{"compound": "Sc2Te2Se", "space_group": "Cc", "method": "hybrid DFT (HSE06)", "crystallographic density Dx [g/cm³]": 4.987, "avg. NN distance rNN [Å]": 2.773, "a-axis length [Å]": 12.31, "b-axis lattice constant [Å]": 7.095, "cell length c [Å]": 7.721, "β angle of the conventional unit cell [degrees]": 123.1}
{"compound": "InSn intermetallic", "space_group": "C2/m", "method": "DFT-PBEsol", "density of electronic states g(E) within roughly 0.2 eV on either side of the Fermi level [states/eV per atom]": 0.458, "mean Fermi velocity ⟨vF⟩ [10⁵ m/s]": 13.18}